formula, space group, case, functional, remark, result
ordered NiSn0.5Ge1.5, #224, -, DFT-HSE06, doubtful, N(E) within ~0.4 eV of EF 0.266 states/eV per atom
Nb3VW2, P3m1, -, DFT-HSE06, -, "N(E) within ~0.4 eV of EF 0.785 states/eV per atom; highest Gamma-point phonon wavenumber of the calculated cell 277.1 cm-1; E_mix (ref. V2W and Nb2W, both P-3m1) 34.96 meV atom⁻¹"
Bi2InSc3O4, #38, -, r²SCAN+rVV10, -, N(E) within ~0.4 eV of EF 0.128 states/eV per atom
AlCdMgCa3, #139, -, r²SCAN+SOC, -, "N(E) within ~0.4 eV of EF 0.587 states/eV per atom; E_mix (ref. Ca3Mg2Al and Ca3Cd2Al, both P4/mmm) 4.191 meV atom⁻¹"
Pt2VHf, #74, -, DFT-r2SCAN, -, N(E) within ~0.4 eV of EF 0.729 states/eV per atom; highest Gamma-point phonon wavenumber of the calculated cell 246.4 cm-1
Ga2Al4N5P, P3m1, "+2.25% biaxial strain in the (11-20) plane, other dimensions held", r²SCAN+rVV10, -, N(E) within ~0.4 eV of EF 0.047 states/eV per atom; strain energy Es 15.23 meV atom⁻¹; average in-plane stress (tensile positive) 8.678 GPa
Ru2AlGe, P4/mmm, -, DFT-PBEsol, -, N(E) within ~0.4 eV of EF 0.489 states/eV per atom; G_Hill 111.3 GPa; polycrystalline Young's modulus (Hill) 288.4 GPa; highest Gamma-point phonon wavenumber of the calculated cell 350.5 cm-1; isotropic Poisson ratio (VRH) 0.295; aggregate compressional wave velocity VP 6.356 km/s
MoW2Ta, #71, -, DFT-r2SCAN, -, N(E) within ~0.4 eV of EF 0.410 states/eV per atom
TaMo3S4Se2Te2, P3m1, -, DFT (LDA), -, N(E) within ~0.4 eV of EF 0.363 states/eV per atom
VRh2Sn, I4/mmm, -, optPBE-vdW, -, N(E) within ~0.4 eV of EF 0.830 states/eV per atom; spin polarization ratio near the Fermi energy 55.56 %; largest local spin magnetic moment μ_spin 1.149 μB
Sn2InPd3, #65, -, DFT-PBEsol, -, N(E) within ~0.4 eV of EF 0.360 states/eV per atom; highest Gamma-point phonon wavenumber of the calculated cell 236.0 cm-1
InFe, #65, -, r²SCAN+rVV10, -, N(E) within ~0.4 eV of EF 0.567 states/eV per atom; spin polarization ratio near the Fermi energy -40.63 %; largest local spin magnetic moment μ_spin 2.674 μB
RhWO4, #65, -, DFT-PBEsol, -, N(E) within ~0.4 eV of EF 0.270 states/eV per atom; G_Hill 101.5 GPa; polycrystalline Young's modulus (Hill) 269.8 GPa; highest Gamma-point phonon wavenumber of the calculated cell 756.5 cm-1; isotropic Poisson ratio (VRH) 0.329; aggregate compressional wave velocity VP 6.647 km/s
HfNbMoN3, P312, -, DFT-HSE06, -, N(E) within ~0.4 eV of EF 0.140 states/eV per atom
Mg2LaY3, P4/mmm, -, DFT-r2SCAN, -, "N(E) within ~0.4 eV of EF 1.174 states/eV per atom; highest Gamma-point phonon wavenumber of the calculated cell 227.4 cm-1; E_mix (ref. MgLa2 and MgY2, both P4/mmm) 0.299 meV atom⁻¹"
ordered NbSe0.5S1.5, #8, -, DFT (LDA), -, N(E) within ~0.4 eV of EF 0.697 states/eV per atom